First-principles data

Within HSE06, Ni5AuSn6 in R-3 (-1.5% biaxial strain in the (0001) plane) is found to have a volume of 17.6 Å³ per atom.